Computed values

Calculations on the point defect Bi_Ge (5-fold site) in Pd4La3Ge4 (C2/m) (1 of 12 replaced) with PET-OMat-S (machine-learned potential) yield a substitutional energy of 0.72 eV.

With rMS-RPBEl, we obtain for Au substituting for Rh in Rh4GaAl3 (P4/mmm) (1 in 16) (remark: doubtful: it includes the strain energy of another functional's geometry) a substitutional energy of 2.14 eV.

Calculations on the point defect F_O (1-fold site) in BaH5O3Br (P4/nmm) (1 of 12 replaced) with r2SCAN+D3(BJ) yield a substitutional energy of 1.79 eV.

Calculations on P substituting for N (site 4 of 4) in Ta7NbN8 (C2) (1 in 24) with DFT (r2SCAN) yield a substitutional energy of 3.11 eV.

Calculations on Co substituting for Rh in CeRhIn5 (P4/mmm) (1 in 4) with MACE-MPA-0 (machine-learned potential) yield a substitutional energy of 1.25 eV.

Calculations on Ga substituting for Ge (site 4 of 4) in SnGe2Te3 (Cm) (1 in 12) with hybrid DFT (HSE06) (remark: doubtful: it includes the strain energy of another functional's geometry) yield a substitutional energy of -0.21 eV.

With DFT (r2SCAN), we obtain for the point defect Y_Zr in rock-salt zirconium nitride (1 of 16 replaced) (remark: doubtful) a substitutional energy of -0.03 eV.

Calculations on Si substituting for P in Ga4PAs3 (P-4m2) (1 in 4) with hybrid DFT (HSE06) (remark: doubtful: it includes the strain energy of another functional's geometry) yield a substitutional energy of 2.02 eV.